According to r2SCAN on r2SCAN+rVV10 geometries, a surface Ru atom (bonded to H and 9 Ru; level with the adsorbate-free surface's top heavy atom; one of 6 alike) beside reacted AsH3 (split into As (on Ru) and 3 × H (on Ru)) on clean Ru(0001) (coverage 0.99 per nm²) (remark: other products may be lower) has a ground-state partial charge on Ru from Bader analysis of 0.02 e and a Ru Bader charge (core-hole state, incl. hole charge) of -0.26 e.